According to r2SCAN+rVV10, C13H8Br2ClNO (P-1, no. 2) has a distance to the next valence band of 0.01 eV.
According to r2SCAN meta-GGA, YPtGe (P-6m2, no. 187) has a width of hyperbolic range of 0.00 eV and a mean interband ε2 from 800 to 2500 nm of 16.
According to r2SCAN+rVV10, CaNdInBr6 (P-31c) has a formation energy of -1.85 eV per atom.
According to r2SCAN meta-GGA, Hf2TaNbGe2 (Immm, no. 71) has an electrons per atom (filled shells, Ge 4s) of 1.3, a band centre from the Fermi level (filled shells, Ge 4s) of -9.40 eV, an electrons per atom (filled shells, Ge 4p) of 3.1 and a band centre from the Fermi level (filled shells, Ge 4p) of -3.27 eV.
According to r2SCAN meta-GGA, LaRh6Ge3As (P-6m2, no. 187) has a mean interband ε2 from 800 to 2500 nm of 28.
At the r2SCAN+rVV10 level, Tl2Ag2ThS4 (C2/m) shows a distance to the next valence band of 0.07 eV.
At the r2SCAN+U level, Ba2NpO2(PO4)2 (C2/m, no. 12) shows a sizes of spin moments (with spin-orbit coupling, Np) of 0.75 μB and a net spin moment (with spin-orbit coupling) of 0.94 μB per formula unit.
According to r2SCAN+rVV10, CsLaFeS3 (P21/m) has an energy above hull of 68 meV/atom, a cohesive energy of 4.81 eV/atom and a density of 3.86 g/cm³.
According to r2SCAN meta-GGA, CaYSi4 (I-4m2, no. 119) has a field gradient Vzz (Ca) of -0.48 ×10²¹ V/m², a field gradient's asymmetry (Ca) of 0.00, a quadrupole coupling size (Ca) of 0.476 MHz, a highest NQR line (Ca) of 0.102 MHz, a field gradient Vzz (Y) of -1.91 ×10²¹ V/m² and a field gradient's asymmetry (Y) of 0.00.
At the r2SCAN meta-GGA level, SrRhAgP (P4/nmm, no. 129) shows an interband ε2 (0.5 eV) of 43, an interband ε2 (0.75 eV) of 42, an interband ε2 (1 eV) of 29, an interband ε2 (1.25 eV) of 25, an interband ε2 (1.5 eV) of 17 and an interband ε2 (2 eV) of 7.4.
At the r2SCAN+rVV10 level, AlS (C2/m, no. 12) shows an electron mass within layers of 0.92 m_e, an electron density of states mass of 2.1 m_e, an effective density of conduction states at 300 K of 7.4e+19 per cm³, a distance to the next conduction band of 0.21 eV, a hole mass of 1.3 m_e and a hole mass within layers of 1.9 m_e.
At the r2SCAN meta-GGA level, Ni2Se3 (R-3c) shows a resistivity times mean free path along worst axis of 21.2 ×10⁻¹⁶ Ω m².
According to r2SCAN meta-GGA, Rh2In3 (P-3m1, no. 164) has a bulk modulus of 129 GPa.
According to r2SCAN meta-GGA, MgGaSnS4 (Imma, no. 74) has a bulk modulus of 73 GPa.
According to r2SCAN meta-GGA, Rh2CuSn2 (Pmma, no. 51) (remark: metallic, and in good metals electrons carry most of the heat) has a bulk over shear modulus of 3.60, a longitudinal sound speed of 4.67 km/s, a transverse sound speed of 2.10 km/s, a mean sound speed of 2.37 km/s, a Debye temperature of 274 K and a minimum lattice thermal conductivity of 0.74 W/(m K).
At the r2SCAN meta-GGA level, Au5GaSb (P4/mmm, no. 123) shows a mean Bader charge (Au) of -0.27 e, a mean Bader charge (Ga) of 0.71 e and a mean Bader charge (Sb) of 0.62 e.